{"compound": "WTi2SnS8", "space_group": "C2/m", "system": "+1% uniaxial strain along [001]", "method": "vdW-DF-cx", "average DOS within approximately ±0.4 eV of the Fermi level [states/eV per atom]": 0.387}
{"compound": "cubic Sr2NaO6Cl", "space_group": "No. 225", "method": "MACE-MPA-0 (machine-learned potential)", "remark": "without LO-TO splitting", "top zone-centre optical mode [cm⁻¹]": 635}
{"compound": "trigonal ordered Hf0.6Zr0.4S2", "space_group": "No. 164", "system": "+3% [1-100]/[11-20] shear strain", "method": "vdW-DF", "theoretical energy gap [eV]": 0.7}
{"compound": "orthorhombic WGe2SiO8", "space_group": "No. 35", "method": "r2SCAN", "V/N [Å³/atom]": 9}
{"compound": "Th2Zn17-type Al2Fe15Sm2", "method": "PBE", "V/N [Å³/atom]": 14}
{"compound": "tetragonal PbSrO3", "space_group": "No. 140", "method": "SevenNet-0 (machine-learned potential)", "relative total energy (Cmcm phase taken as zero) [meV per atom]": 29.60}
{"compound": "MnPd", "space_group": "R-3m", "method": "WC", "remark": "not the ground state", "magnetic moment per atom [Bohr magnetons per atom]": 2.1}
{"compound": "cubic BaFCl", "space_group": "No. 216", "system": "at a pressure of 4 GPa", "method": "LDA", "remark": "without LO-TO splitting", "top zone-centre optical mode [cm⁻¹]": 247}